Q: What does r²SCAN give for Cu1 In2 Pd4 Sr1 (#166)?
A: The average volume per atom is 19.4 Å³ per atom.

Q: What does r²SCAN+rVV10 give for Br6 Cs1 Cu1 Zr1 (#5)?
A: The average volume per atom is 35.6 Å³ per atom.

Q: What does r²SCAN+rVV10 give for ordered Cs0.5K0.5TlBr2 (#10)?
A: The average volume per atom is 38.6 Å³ per atom.

Q: What does r²SCAN give for Ag1 Au1 O4 Pd2 (#10)?
A: The average volume per atom is 13.2 Å³ per atom.

Task: estimate the r²SCAN result for Ba1 Co8 P4 (#87).
Answer: average volume per atom 13.2 Å³ per atom

Q: What does r²SCAN give for Ho1 O2 Se1 Sm1 (#11)?
A: The average volume per atom is 19.1 Å³ per atom.

Task: estimate the r²SCAN result for Ga1 Ir1 La1 (#194).
Answer: average volume per atom 22.3 Å³ per atom

Q: What does r²SCAN give for Li3 Pa1 Pu2 S6 (#12)?
A: The average volume per atom is 21.5 Å³ per atom.

Task: estimate the r²SCAN result for Co1 Cr2 Ni6 (#69).
Answer: average volume per atom 11.0 Å³ per atom

Task: estimate the r²SCAN+U result for Li1 Mo4 O22 P4 (#2).
Answer: average volume per atom 13.2 Å³ per atom

Task: estimate the r²SCAN result for Cu2 Mg4 Y3 (#12).
Answer: average volume per atom 23.8 Å³ per atom

Q: What does r²SCAN+rVV10 give for H5 I2 P1 (#8)?
A: The average volume per atom is 21.6 Å³ per atom.

Q: What does r²SCAN+rVV10 give for Br8 C2 Pr5 (#2)?
A: The average volume per atom is 30.6 Å³ per atom.

Q: What does r²SCAN give for BaCaLaBiO6 (P-1)?
A: The average volume per atom is 16.0 Å³ per atom.

Q: What does r²SCAN give for Ba2(O2)F2 (C2/m)?
A: The average volume per atom is 18.8 Å³ per atom.

Task: estimate the r²SCAN+U result for F8 Mn3 O1 (#2).
Answer: average volume per atom 11.8 Å³ per atom